Simulation summary

Zn5Ga2Al [Pbam]
functional: DFT-r2SCAN
interband ε2 at 3 eV: 8.8
interband ε2 at 5 eV: 1.4